Calculated properties

La2Pd4GaSi3 (lanthanum palladium gallium silicide) (space group P-4m2, #115) by r²SCAN => elastic shear modulus 43.2 GPa, Young's modulus 116 GPa, lateral contraction ratio ν 0.34, D_calc 7.64 g/cc, bulk modulus under hydrostatic loading 125 GPa, universal anisotropy 0.93
SmCuSn intermetallic (space group P63/mmc, #194) by r²SCAN => elastic shear modulus 48.7 GPa, Young's modulus 121 GPa, lateral contraction ratio ν 0.24, D_calc 8.06 g/cc, bulk modulus under hydrostatic loading 73.7 GPa, universal anisotropy 0.46
BaRuGa3 intermetallic (space group Pm-3m, #221) by r²SCAN => elastic shear modulus 47.2 GPa, Young's modulus 119 GPa, lateral contraction ratio ν 0.26, D_calc 6.58 g/cc, bulk modulus under hydrostatic loading 82.0 GPa, universal anisotropy 1.9
Mg3Pt intermetallic (space group P63cm, #185) by r²SCAN => elastic shear modulus 28.1 GPa, Young's modulus 75.0 GPa, lateral contraction ratio ν 0.33, D_calc 5.92 g/cc, bulk modulus under hydrostatic loading 75.7 GPa, universal anisotropy 0.19
YSc2GeC (space group P4/mmm, #123) by r²SCAN => elastic shear modulus 79.5 GPa, Young's modulus 189 GPa, lateral contraction ratio ν 0.19, D_calc 4.58 g/cc, bulk modulus under hydrostatic loading 101 GPa, universal anisotropy 0.21
LaMgAuAl2 intermetallic (space group Imm2, #44) by r²SCAN => elastic shear modulus 41.1 GPa, Young's modulus 104 GPa, lateral contraction ratio ν 0.27, D_calc 6.22 g/cc, bulk modulus under hydrostatic loading 76.6 GPa, universal anisotropy 0.21
Cu2SiS3 (space group Cmc21, #36) by r²SCAN => elastic shear modulus 39.7 GPa, Young's modulus 104 GPa, lateral contraction ratio ν 0.30, D_calc 3.99 g/cc, bulk modulus under hydrostatic loading 88.1 GPa, universal anisotropy 0.26 [measured: density 3.81 g/cm³ (high-temperature form)]
AgV(SO4)2 (space group R-3) by r2SCAN+U => elastic shear modulus 28.3 GPa, Young's modulus 69.9 GPa, lateral contraction ratio ν 0.24, D_calc 4.12 g/cc, bulk modulus under hydrostatic loading 38.3 GPa, universal anisotropy 1.1
LuAlSi (lutetium aluminum silicide) (space group Cmcm, #63) by r²SCAN => elastic shear modulus 72.7 GPa, Young's modulus 175 GPa, lateral contraction ratio ν 0.21, D_calc 6.94 g/cc, bulk modulus under hydrostatic loading 99.2 GPa, universal anisotropy 0.24
Sr5Si2P (space group I4/mcm, #140) by r²SCAN => elastic shear modulus 25.7 GPa, Young's modulus 62.5 GPa, lateral contraction ratio ν 0.22, D_calc 3.53 g/cc, bulk modulus under hydrostatic loading 36.2 GPa, universal anisotropy 0.26
ordered CaPd2Sn1.5Ge0.5 (space group P-4m2, #115) by r²SCAN => elastic shear modulus 15.8 GPa, Young's modulus 44.6 GPa, lateral contraction ratio ν 0.41, D_calc 7.21 g/cc, bulk modulus under hydrostatic loading 83.4 GPa, universal anisotropy 0.59
NaCd2Zn2As3 (sodium cadmium zinc arsenide) (space group R-3m, #166) by r²SCAN => elastic shear modulus 25.4 GPa, Young's modulus 64.3 GPa, lateral contraction ratio ν 0.26, D_calc 5.49 g/cc, bulk modulus under hydrostatic loading 42.0 GPa, universal anisotropy 1.4
Sr3Au2In (space group P4/mmm) by r²SCAN => elastic shear modulus 20.0 GPa, Young's modulus 51.2 GPa, lateral contraction ratio ν 0.28, D_calc 7.25 g/cc, bulk modulus under hydrostatic loading 39.0 GPa, universal anisotropy 0.05
cubic perovskite CsHgF3 by r²SCAN => elastic shear modulus 19.0 GPa, Young's modulus 51.6 GPa, lateral contraction ratio ν 0.36, D_calc 6.72 g/cc, bulk modulus under hydrostatic loading 60.3 GPa, universal anisotropy 0.57
LaSc2Ag2 intermetallic (space group P4/mbm, #127) by r²SCAN => elastic shear modulus 24.4 GPa, Young's modulus 65.1 GPa, lateral contraction ratio ν 0.33, D_calc 6.49 g/cc, bulk modulus under hydrostatic loading 65.0 GPa, universal anisotropy 0.97
TbPdAl intermetallic (space group Pnma, #62) by r²SCAN => elastic shear modulus 34.3 GPa, Young's modulus 92.8 GPa, lateral contraction ratio ν 0.35, D_calc 8.16 g/cc, bulk modulus under hydrostatic loading 103 GPa, universal anisotropy 0.63
Ta3MnFe8 intermetallic (space group R3m, #160) by r²SCAN => elastic shear modulus 112 GPa, Young's modulus 281 GPa, lateral contraction ratio ν 0.25, D_calc 10.9 g/cc, bulk modulus under hydrostatic loading 188 GPa, universal anisotropy 0.09
ordered Rb1.5K0.5AgSb (space group Pm, #6) by r2SCAN+rVV10 => elastic shear modulus 8.5 GPa, Young's modulus 22.3 GPa, lateral contraction ratio ν 0.31, D_calc 4.35 g/cc, bulk modulus under hydrostatic loading 19.3 GPa, universal anisotropy 2.2
BaLa2Mn6Si6 (barium lanthanum manganese silicide) (space group I4/mmm, #139) by r²SCAN => elastic shear modulus 55.0 GPa, Young's modulus 128 GPa, lateral contraction ratio ν 0.17, D_calc 5.18 g/cc, bulk modulus under hydrostatic loading 62.5 GPa, universal anisotropy 0.57
rock-salt yttrium phosphide (space group Fm-3m, #225) by r²SCAN => elastic shear modulus 64.6 GPa, Young's modulus 156 GPa, lateral contraction ratio ν 0.21, D_calc 4.34 g/cc, bulk modulus under hydrostatic loading 90.2 GPa, universal anisotropy 0.35 [measured: density 4.388 g/cm³ (X-ray)]
BaY2Mg3 intermetallic (space group P4/mmm, #123) by r²SCAN => elastic shear modulus 17.3 GPa, Young's modulus 43.4 GPa, lateral contraction ratio ν 0.26, D_calc 3.39 g/cc, bulk modulus under hydrostatic loading 29.8 GPa, universal anisotropy 2.5
Zr2Ti intermetallic (space group Cmcm, #63) by r²SCAN => elastic shear modulus 43.6 GPa, Young's modulus 114 GPa, lateral contraction ratio ν 0.31, D_calc 5.96 g/cc, bulk modulus under hydrostatic loading 99.3 GPa, universal anisotropy 0.11
BaLaPd4In2 (space group P-6m2) by r²SCAN => elastic shear modulus 25.6 GPa, Young's modulus 67.7 GPa, lateral contraction ratio ν 0.32, D_calc 8.07 g/cc, bulk modulus under hydrostatic loading 61.0 GPa, universal anisotropy 0.38
Ba4Au3Al intermetallic (space group Pmm2, #25) by r²SCAN => elastic shear modulus 11.0 GPa, Young's modulus 29.2 GPa, lateral contraction ratio ν 0.33, D_calc 6.95 g/cc, bulk modulus under hydrostatic loading 27.3 GPa, universal anisotropy 0.42
Mg30CdZnO32 (space group P4/mmm) by r²SCAN => elastic shear modulus 127 GPa, Young's modulus 303 GPa, lateral contraction ratio ν 0.20, D_calc 3.90 g/cc, bulk modulus under hydrostatic loading 167 GPa, universal anisotropy 0.17
Ti3Bi intermetallic (space group Pm-3n, #223) by r²SCAN => elastic shear modulus 54.8 GPa, Young's modulus 141 GPa, lateral contraction ratio ν 0.28, D_calc 7.81 g/cc, bulk modulus under hydrostatic loading 109 GPa, universal anisotropy 0.67
SrIrO4 (strontium iridium oxide) (space group C2/c, #15) by r²SCAN => elastic shear modulus 29.5 GPa, Young's modulus 78.2 GPa, lateral contraction ratio ν 0.32, D_calc 6.33 g/cc, bulk modulus under hydrostatic loading 67.9 GPa, universal anisotropy 1.5
Mg3PdZn2 intermetallic (space group P4/mmm, #123) by r²SCAN => elastic shear modulus 34.7 GPa, Young's modulus 89.4 GPa, lateral contraction ratio ν 0.29, D_calc 5.13 g/cc, bulk modulus under hydrostatic loading 69.7 GPa, universal anisotropy 3.2
Sc6CoCu intermetallic (space group I4/mmm, #139) by r²SCAN => elastic shear modulus 38.2 GPa, Young's modulus 96.4 GPa, lateral contraction ratio ν 0.26, D_calc 3.89 g/cc, bulk modulus under hydrostatic loading 67.9 GPa, universal anisotropy 0.30
NiRhF6 (space group R-3) by r2SCAN+U => elastic shear modulus 34.2 GPa, Young's modulus 81.8 GPa, lateral contraction ratio ν 0.20, D_calc 4.81 g/cc, bulk modulus under hydrostatic loading 41.6 GPa, universal anisotropy 2.5
La4NiPd3 intermetallic (space group Pmm2, #25) by r²SCAN => elastic shear modulus 17.2 GPa, Young's modulus 47.7 GPa, lateral contraction ratio ν 0.38, D_calc 7.78 g/cc, bulk modulus under hydrostatic loading 67.7 GPa, universal anisotropy 0.74
LaPd3Zn2 (space group P6/mmm) by r²SCAN => elastic shear modulus 51.3 GPa, Young's modulus 135 GPa, lateral contraction ratio ν 0.31, D_calc 9.07 g/cc, bulk modulus under hydrostatic loading 121 GPa, universal anisotropy 0.09